First-principles data

We ran r2SCAN-D4//ωB97X-D3(BJ) on the gas-phase ligand exchange ScCp2Cl + AlH3 → ScHCpCl + AlH2Cp (remark: not checked against measurements) and found that its 298 K reaction enthalpy is 132.3 kJ/mol.

When an O atom (bonded to 1 Ga and 2 Zn; 3.31 Å from the defect) at an O vacancy holding one H (charge -1; as H on metal; the missing O was bonded to 4 Zn; nearest metals Zn at 1.6 Å, Zn at 1.7 Å, Zn at 1.7 Å, Zn at 2.2 Å and Zn at 3.5 Å) in amorphous ternary oxide containing gallium and zinc in a mole ratio of 1 to 5 is calculated with r2SCAN (remark: such values missed their lab check; a learned potential made the glass; metals trap two of the electrons, and in HSE06 such forms are almost never as stable as charge +1), the ¹⁷O NMR quadrupolar coupling parameter C_Q is 3.91 MHz and the electric-field-gradient (EFG) asymmetry η is 0.78.

When the S_{O}–S_{O} center in low quartz (SiO2) (charge +1, spin 1/2, about C2 symmetry, nucleus: O with 2 Si at 1.60 to 1.62 Å, 3.08 Å from the atom with the most spin, mean of 2 alike) is calculated with HSE06, the principal component of A(¹⁷O) with the smallest absolute value is 0.21 MHz, the intermediate-magnitude principal value of the ¹⁷O hyperfine tensor is 1.29 MHz, the ¹⁷O HFC principal value Aii (greatest in magnitude) is 1.47 MHz and the core spin-polarisation contribution to A_iso(¹⁷O) is 0.14 MHz.

We ran r2SCAN on one impact of a neutral 5 eV H atom on bare TiN(100) surface (incident along the normal, aimed at a point 0.1 Å from the highest Ti atom, on a line that passes 0.10 Å from Ti 0.2 Å below the top and 0.10 Å from N 2.2 Å below the top, slab at 0 K, at the moment of the greatest force on the projectile) (remark: not checked against measurements; one trajectory, not a mean; leaves out the loss to the electrons, which may be larger) and found that its potential energy relative to the slab at rest and the projectile at infinity is 4.87 eV.